When AsH3 adsorbed on clean Si(100)-p(2×2) with buckled dimers (1.18 nm² supercell) is calculated with r2SCAN+rVV10, the minimum interatomic distance between As of the adsorbed molecule and Si of the substrate surface is 2.42 angstrom.